phonons alone in r2SCAN, at 300 K gives B2 RhZn (spin-orbit: if heavy) a phonon-limited electrical resistivity at room temperature of 4.70 μΩ-cm and an electron MFP at room temperature (r²SCAN, incl. SOC correction if any) of 17.2 nm.
phonons alone in r2SCAN, at 300 K predicts that hexagonal Sr$_{4}$Cd$_{3}$Si$_{5}$ (space group P6$_{3}$/mmc) (spin-orbit: if heavy) has a phonon-limited electrical resistivity at room temperature of 161.09 μΩ-cm and an electron MFP at room temperature (r²SCAN, incl. SOC correction if any) of 2.5 nm.
phonons alone in r2SCAN, at 300 K gives orthorhombic Sr$_{4}$Zn$_{3}$Ge (space group Amm2) (spin-orbit: if heavy) a phonon-limited electrical resistivity at room temperature of 73.16 μΩ-cm and an electron MFP at room temperature (r²SCAN, incl. SOC correction if any) of 5.0 nm.
phonons alone in r2SCAN, at 300 K gives trigonal ScTi$_{2}$N$_{3}$ (space group P$\bar{3}$m1) (spin-orbit: if heavy) a phonon-limited electrical resistivity at room temperature of 27.21 μΩ-cm and an electron MFP at room temperature (r²SCAN, incl. SOC correction if any) of 4.8 nm.
phonons alone in r2SCAN, at 300 K gives rhombohedral La$_{2}$Pd$_{15}$Cd$_{2}$ (space group R$\bar{3}$m) (spin-orbit: if heavy) a phonon-limited electrical resistivity at room temperature of 68.94 μΩ-cm and an electron mean free path at room temperature of 3.8 nm.
the Boltzmann equation for a metal (on r2SCAN's electron-phonon coupling, with PBEsol's spin-orbit correction) predicts that tetragonal Ta$_{2}$W$_{5}$ (space group I4/mmm) (spin-orbit: if heavy) has a phonon-limited electrical resistivity at room temperature of 4.29 μΩ-cm, a ρ$_{ph}$(300 K) along the best-conducting direction (r2SCAN, SOC-corrected where applicable) of 3.97 μΩ-cm, a maximum-to-minimum directional resistivity ratio from r2SCAN with any spin-orbit coupling correction of 1.28, an electron MFP at room temperature (r²SCAN, incl. SOC correction if any) of 28.6 nm, an electron transport relaxation time τ$_{tr}$ at room temperature (Drude model, r2SCAN, incl. any SOC correction) of 29.8 fs and a line resistivity at 8 nm linewidth and 300 K (square cross-section, r2SCAN with any spin-orbit coupling correction) of 19.6 μΩ-cm.
phonons alone in r2SCAN, at 300 K predicts that Zr3N (space group P6322) (spin-orbit: if heavy) has a phonon-limited electrical resistivity at room temperature of 56.20 μΩ-cm and an electron MFP at room temperature (r²SCAN, incl. SOC correction if any) of 7.0 nm.
phonons alone in PBEsol, with the spins held in order, at 300 K predicts that orthorhombic Cu$_{2}$MnTe$_{3}$ (space group Imm2) has a phonon-limited electrical resistivity at room temperature of 51.66 μΩ-cm and a phonon-limited electron MFP at room temperature of 3.97 nm.
phonons alone in r2SCAN, at 300 K predicts that tetragonal Nb$_{4}$NiGe (space group I422) (spin-orbit: if heavy) has a phonon-limited electrical resistivity at room temperature of 91.27 μΩ-cm and an electron MFP at room temperature (r²SCAN, incl. SOC correction if any) of 2.2 nm.
phonons alone in r2SCAN, at 300 K gives rhombohedral TiNbC$_{2}$ (space group R$\bar{3}$m) (spin-orbit: if heavy) a phonon-limited electrical resistivity at room temperature of 18.84 μΩ-cm and an electron mean free path at room temperature of 5.6 nm.